DFT results

Formula; Symmetry; Case; experiment; Theory; Remark; Result
Ni₉PtCo₂; #123; -; -; SCAN; -; "density of states within about 0.4 eV of the Fermi level 0.969 states/eV per atom; spin polarisation near the Fermi level -68.01 %; largest spin moment on one atom 2.002 μB"
WGeSi; #12; -1.2% biaxial strain in the (010) plane; -; DFT (PBEsol); -; "density of states within about 0.4 eV of the Fermi level 0.181 states/eV per atom; energy relative to the unstrained cell 6.215 meV/atom; mean in-plane stress, positive in tension -5.908 GPa"
Zr3NbO8; P4/mmm; at 4.5 GPa; -; DFT (PBE); doubtful; density of states within about 0.4 eV of the Fermi level 0.271 states/eV per atom
Sr4AgCuO8; C2/m; -1.5% biaxial strain in the (001) plane; -; DFT (PBE); doubtful; density of states within about 0.4 eV of the Fermi level 0.338 states/eV per atom
Al₅Nb; #167; -; -; DFT (PBE); -; density of states within about 0.4 eV of the Fermi level 0.294 states/eV per atom
Al₈Mn₄Ta; #139; -; -; DFT (r2SCAN); -; density of states within about 0.4 eV of the Fermi level 0.617 states/eV per atom
Al₉CdFeMo; #187; -; -; LAK; -; density of states within about 0.4 eV of the Fermi level 0.366 states/eV per atom
Ge₂Si₅C₅; #8; -; -; DFT-LDA; -; density of states within about 0.4 eV of the Fermi level 0.131 states/eV per atom
Sn₆Cu₂Pd₃Co; #164; -; -; DFT (PBEsol); doubtful: the average over energy may be far from the value at the Fermi level itself, and can even change the other way; density of states within about 0.4 eV of the Fermi level 0.505 states/eV per atom
KCrBi2O7; C2; -; -; PBE+U; doubtful; density of states within about 0.4 eV of the Fermi level 0.397 states/eV per atom
NbTa₂HfO₈; #44; -2% uniaxial strain along [010]; -; DFT (r2SCAN); -; "density of states within about 0.4 eV of the Fermi level 0.293 states/eV per atom; energy relative to the unstrained cell 6.024 meV/atom; uniaxial stress, positive in tension -7.547 GPa"
TaRhBa₃O₇; #107; -; -; DFT (r2SCAN); doubtful; density of states within about 0.4 eV of the Fermi level 0.129 states/eV per atom
Cr2MoO9; P4/mmm; at 10 GPa; -; DFT (r2SCAN); doubtful; density of states within about 0.4 eV of the Fermi level 0.421 states/eV per atom
Fe; I4/mmm; -; Fe (γ (fcc), Fm-3m): ordered moment = 0.7 μB (for Fe, approximate, metastable γ-Fe at low temperature); DFT (PBE); -; "density of states within about 0.4 eV of the Fermi level 1.283 states/eV per atom; largest spin moment on one atom 1.588 μB"
Sn₄Ni₄Co₃; #156; -; -; DFT (PBEsol); -; "density of states within about 0.4 eV of the Fermi level 0.964 states/eV per atom; spin polarisation near the Fermi level -2.28 %; largest spin moment on one atom 0.381 μB"
ordered PtS₀.₇₅Se₁.₂₅; #156; +2.4% biaxial strain in the (0001) plane, other dimensions held; -; DFT-LDA; -; density of states within about 0.4 eV of the Fermi level 0.190 states/eV per atom